Calculated properties

We ran HSE06 on V_O+H near the SiO$_{2}$/Si$_{0.75}$Ge$_{0.25}$(001) interface, with the Si$_{0.75}$Ge$_{0.25}$ strained to Si (1.8 angstroms inside the SiO$_{2}$ (amorphous) from interface 1) (remark: one site in one model; not checked against measurements) and found that its H passivation (binding) energy vs. interstitial H at 5.4 Å depth in amorphous SiO$_{2}$, E$_{F}$ − E$_{V}$ = 0 in Si$_{0.75}$Ge$_{0.25}$, positive if bound is 1.23 eV.